Within HSE06-D3//r2SCAN+rVV10, OH adsorbed on fluorinated monoclinic ZrO2(001), with 7.5 bridging F per nm² (coverage 0.93 per nm², intact) (remark: not checked against measurements) is found to have an adsorption energy (negative if bound) of -1.01 eV. Within r2SCAN+rVV10//rev-vdW-DF2, Si2H6(ads) on F-precovered Mo(110) with an F areal density of 7.1 × 10^14 cm⁻² (slab cell with a surface area of 1.12 nm²) (remark: the same calculation in rev-vdW-DF2 missed its lab check on clean surfaces; the layer rearranges into a higher form than its reference, and a lower one may exist; an adsorbate has partly split; an adsorbed state may be short-lived; it may split as it lands) is found to have an adsorption energy (negative if bound) of -4.39 eV. CO2 adsorbed on bare InP(110) (coverage 0.68 per nm², intact) was studied in r2SCAN+rVV10 (remark: this method missed its lab check), where its adsorption energy (negative if bound) equals -0.39 eV. W(NtBu)2(NMe2)2 adsorbed on bare β-Si3N4(0001) (associative (non-dissociative) adsorption at 0.67 nm⁻²) was studied in RPBE-D3//r2SCAN+rVV10 (remark: not checked against measurements; partly dissociated, with a bond stretched by over 18%; the surface is metastable, as it has a lower form), where its adsorption energy (negative if bound) equals -4.68 eV.